Simulation summary

crystal	symmetry	case	functional	result
BaIn(BO3)F2	P63/m	neutral missing fluorine atom (v_{F}), F-rich regime	DFT (r2SCAN)	energy of formation with atoms fixed at their unrelaxed positions 5.70 eV; change in net magnetic moment 1 μB
Hf2AlC MAX phase	P63/mmc	neutral Al vacancy, Al-rich	DFT (r2SCAN)	energy of formation with atoms fixed at their unrelaxed positions 3.12 eV